Task: estimate the r²SCAN+rVV10 result for a surface N atom (bonded to 2 Si, and to O of the adsorbate; 0.3 Å below the adsorbate-free surface's top heavy atom) beside intact adsorbed O2 on bare (0001)-oriented β-Si<sub>3</sub>N<sub>4</sub> surface (surface coverage 0.67 nm⁻²) (remark: the surface is metastable, as it has a lower form; at best metastable, as a reacted form is lower).
Answer: minimum bond distance r<sub>min</sub>(N–Si) 1.69 Å, length of the longest nitrogen–silicon bond 1.79 Å and length of the N-O bond to the adsorbed species 1.39 Å